Simulation summary

When ordered InSe2.5S0.5 in P1 (+1% strain applied along the [001] axis) is calculated with DD-r2SCANH, the theoretical band gap is 1.59 eV.

When GaB4AsP3Sb in P1 is calculated with r2SCAN+rVV10+SOC, the theoretical band gap is 1.09 eV.

We ran mBJ on HfAuGa in F-43m and found that its theoretical band gap is 0.66 eV.

We ran r2SCAN+D3(BJ) on AlBN2 in Pmc21 and found that its theoretical band gap is 4.79 eV.